At the PBEsol+D3 level, C7Si6Sn (R3m) shows a directional harmonic mean hole mass ⟨1/mh*⟩⁻¹ of 0.587 m₀. According to DFT-PBEsol, a sheet of PtSe2 (+1% uniaxial strain in its plane, at right angles to a shortest lattice vector, other dimensions held) has an elastic strain energy of 0.842 meV/atom and a 2D uniaxial stress σ (positive in tension) of 0.785 N/m. According to DFT-PBEsol, Al2Ga3InN6 (P3m1) has an average electron effective mass of 0.20 m₀. According to rVV10, Mo2S2SeTe (P3m1) (-0.5% biaxial strain in the (0001) plane) has a lowest optical-branch frequency at the BZ center (negative for an imaginary mode) of 24.98 cm^-1.